{"compound": "Mn3Al10", "space_group": "P63/mmc", "system": "(0001) surface", "method": "r2SCAN", "surface energy σ [J m-2]": 1.41}
{"compound": "P4Se5", "space_group": "Pna21", "system": "(401) surface", "method": "r2SCAN+D4", "remark": "perhaps lowered by a distortion", "surface energy σ [J m-2]": 0.11}
{"compound": "Al₂Fe₃B₂", "space_group": "Cmmm", "system": "(061) slab", "method": "r2SCAN", "surface energy σ [J m-2]": 1.96}
{"compound": "GaHg₂AgS₄", "space_group": "I4̄2m", "system": "(001) slab", "method": "r2SCAN", "surface energy σ [J m-2]": 0.18}
{"compound": "ordered Mg₀.₅Cd₀.₅Te", "space_group": "P4̄m2", "system": "(210) slab", "method": "r2SCAN", "surface energy σ [J m-2]": 0.42}
{"compound": "RhCa", "space_group": "Pm3̄m", "system": "(110) slab", "method": "r2SCAN", "surface energy σ [J m-2]": 1.10}
{"compound": "ordered Ta₀.₅Nb₁.₅Ni", "space_group": "Fmm2", "system": "(131) slab, NM calculation", "method": "r2SCAN", "surface energy σ [J m-2]": 2.54}
{"compound": "SnCu₂Th₂", "space_group": "Cmmm", "system": "(041) slab", "method": "r2SCAN+rVV10", "surface energy σ [J m-2]": 1.43}
{"compound": "TaVNi", "space_group": "Amm2", "system": "(311) surface, no spin", "method": "r2SCAN", "surface energy σ [J m-2]": 2.93}
{"compound": "FeMn₂Si", "space_group": "F4̄3m", "system": "(111) slab", "method": "r2SCAN", "surface energy σ [J m-2]": 2.29}
{"compound": "PdRh₈", "space_group": "I4/mmm", "system": "(411) slab", "method": "r2SCAN", "surface energy σ [J m-2]": 2.39}
{"compound": "Ag₂GeTeO₆", "space_group": "R3", "system": "(0001) slab", "method": "r2SCAN", "surface energy σ [J m-2]": 0.45}
{"compound": "chalcopyrite ZnSnP2", "space_group": "I-42d", "system": "(110) surface", "method": "r2SCAN", "surface energy σ [J m-2]": 0.83}
{"compound": "Al₃Ni₅", "space_group": "Cmmm", "system": "(001) slab, NM calculation", "method": "r2SCAN", "surface energy σ [J m-2]": 2.31}
{"compound": "Bi₂Mg₂Sr", "space_group": "P3̄m1", "system": "(101̄1) slab", "method": "r2SCAN", "surface energy σ [J m-2]": 0.40}
{"compound": "Sc2O2S", "space_group": "P63/mmc", "system": "(10-10) surface", "method": "r2SCAN+rVV10", "surface energy σ [J m-2]": 1.13}
{"compound": "MgCsBr₃", "space_group": "P6₃/mmc", "system": "(112̄0) slab", "method": "r2SCAN+rVV10", "surface energy σ [J m-2]": 0.25}
{"compound": "Bi₂O₃", "space_group": "P3̄m1", "system": "(101̄1) slab", "method": "r2SCAN", "remark": "perhaps lowered by a distortion", "surface energy σ [J m-2]": 0.16}
{"compound": "Ti₈N₅", "space_group": "P4̄m2", "system": "(201) slab", "method": "r2SCAN", "surface energy σ [J m-2]": 2.22}
{"compound": "NaWO3", "space_group": "Pm-3m", "system": "(100) surface", "method": "r2SCAN", "surface energy σ [J m-2]": 1.21}
{"compound": "Fe₁₃Ge₃", "space_group": "Pm3̄m", "system": "(111) slab", "method": "r2SCAN", "surface energy σ [J m-2]": 2.08}
{"compound": "CuSbSe", "space_group": "Pmn21", "system": "(100) surface", "method": "r2SCAN+rVV10", "surface energy σ [J m-2]": 0.56}
{"compound": "Mg₄TeSe₂S", "space_group": "I4̄2m", "system": "(102) slab", "method": "r2SCAN", "surface energy σ [J m-2]": 0.51}
{"compound": "Co₄TaTi₅", "space_group": "P4/mmm", "system": "(001) slab", "method": "r2SCAN", "surface energy σ [J m-2]": 2.30}